DFT results

tetragonal OsMo₂B₂ (space group P4/mbm) was studied in PBE, where its density ρ equals 11.94 g/cm^3, its energy relative to competing phases equals 155 meV atom⁻¹, its E_coh equals 6.96 eV/atom and its density of states at the Fermi energy equals 0.52 per eV per atom.

orthorhombic LiCN (space group Pmmn) was studied in r2SCAN, where its density ρ equals 1.53 g/cm^3, its energy relative to competing phases equals 352 meV atom⁻¹ and its E_coh equals 4.95 eV/atom. Experiment gives LiCN (orthorhombic, Pnma) a density of 1.0755 g/cm³.